Calculated properties

Sr4LaMn5O13 [Pm, monoclinic] was studied in r2SCAN+U and HSE06, where its C11 equals 212 GPa, its C12 equals 88.9 GPa, its C13 equals 73.8 GPa, its C22 equals 283 GPa, its C23 equals 93.9 GPa and its C33 equals 219 GPa.
CuGeSiP3 [Cm, monoclinic] was studied in r2SCAN + SOC (remark: The undoped crystal's own electrons and holes change the coefficient by 10 μV/K or more up to 10²⁰ per cm³ at 300 K, up to 10²⁰ at 600 K and up to 10²⁰ at 900 K, and the second set's often at heavier doping and lower temperature too. Those values, of which some even have their sign reversed, hang on the overlap, and on giving electrons and holes the same relaxation time. r2SCAN can close a real gap. HSE06 gives these bands a gap of 0.37 eV), where its undoped Seebeck coefficient α at room temperature (scattering rate ∝ DOS) equals -19 μV/K, its undoped Seebeck coefficient α at 600 K (scattering rate ∝ DOS) equals 0 μV/K and its undoped Seebeck coefficient α at 900 K (scattering rate ∝ DOS) equals 11 μV/K.
Within r2SCAN, RhAsTe [P213] is found to have a theoretical minimum direct energy gap of 1.07 eV and a theoretical band-gap energy (incl. SOC) of 0.67 eV.
Within r2SCAN, TlIn3S5 [C2/m, monoclinic] (for T = 300 K) is found to have a cubic force at classical thermal amplitudes (% of harmonic) of 19, a percent 4-phonon contribution to τ⁻¹ of heat-carrying phonons of 20 and a coherences' conductivity κC as a percentage of total lattice thermal conductivity of 35.
MgNiO2 [R-3m] (at 300 K) was studied in r2SCAN+U, where its 50% thermal conductivity accumulation frequency at 100 nm grain size equals 182 cm^-1 and its 90% thermal conductivity accumulation frequency at 100 nm grain size equals 387 cm^-1.
Within r2SCAN, monoclinic tungsten trioxide [P2_1/c, monoclinic] is found to have a frequency ω of the strongest infrared-active mode of 598 cm^-1, an infrared intensity IIR of the strongest IR-active phonon of 2026 km/mol, an infrared intensity sum of 9288 km/mol and a maximum polar-mode LO frequency ωLO of 1047 cm^-1.
Within r2SCAN + SOC, holes in Ti2NiRuSb2 [I-42d] (remark: The undoped crystal's own electrons and holes change the coefficient by 10 μV/K or more up to 10¹⁹ per cm³ at 600 K and up to 10²⁰ at 900 K, and the second set's often at heavier doping and lower temperature too. Those values, of which some even have their sign reversed, hang on the gap, and on giving electrons and holes the same relaxation time. HSE06 gives these bands a gap of 0.75 eV) is found to have a S (900 K, doping 1e+18 cm⁻³) of -2 μV/K, a S (900 K, doping 1e+19 cm⁻³) of 116 μV/K, a S (900 K, doping 1e+20 cm⁻³) of 341 μV/K and a S (900 K, doping 1e+21 cm⁻³) of 199 μV/K.
Ba3ZrIr2O9 [P6_3/mmc, hexagonal] (for T = 300 K) was studied in r2SCAN, where its κL ∥ a (within one 100 nm grain) equals 3.1 W/m-K, its intragrain lattice thermal conductivity along b for a grain size of 100 nm equals 3.1 W/m-K and its lattice thermal conductivity along the c axis within a single 100 nm grain equals 3.4 W/m-K.
Within r2SCAN+rVV10 and HSE06, Cs2PuCl6 [P-3m1] is found to have a static k value of 6.1.
BiNiTaO6 [P42nm] was studied in r2SCAN+U and HSE06, where its maximum polar-mode LO frequency ωLO equals 787 cm^-1.
MnPd2O6 [P-31m, trigonal] (for T = 300 K) was studied in r2SCAN+rVV10, where its κph ∥ a equals 160 W/m-K, its κph ∥ b equals 160 W/m-K and its lattice thermal conductivity along the c axis equals 6.6 W/m-K.
Electrons as charge carriers in lithium nitride hydride [I4_1/a, tetragonal] was studied in HSE06 + SOC, where its S (600 K, doping 1e+18 cm⁻³) equals -502 μV/K, its S (600 K, doping 1e+19 cm⁻³) equals -308 μV/K, its S (600 K, doping 1e+20 cm⁻³) equals -145 μV/K and its S (600 K, doping 1e+21 cm⁻³) equals -117 μV/K.
ordered Mg0.25Zn0.75O [Cm, monoclinic] was studied in r2SCAN, where its maximum polar-mode LO frequency ωLO equals 632 cm^-1.
Within r2SCAN, Rb2Ti4O9 [C2/m] is found to have an electronic part of the relative permittivity (εel) of 4.10, a lattice contribution to the static dielectric constant of 14.5, a refraction index of 2.03, an optical anisotropy Δn of 0.271, a sub-gap reflectivity R of 0.115 and an electronic dipole polarizability of 25.4 Å³ per formula unit.
Within r2SCAN+rVV10 and r2SCAN, CdZn2Se3 [Cc] is found to have a C46 of -9.0 GPa.
TiVO4 [Cm, monoclinic] was studied in r2SCAN+U, where its frequency-pressure slope of the highest phonon mode equals 1.6 cm-1/GPa, its Grüneisen parameter γi of the highest-wavenumber mode equals 0.39, its minimum Grüneisen coefficient of vibrational modes with wavenumbers of at least 50 cm-1 equals -0.65 and its elastic bulk modulus equals 167 GPa.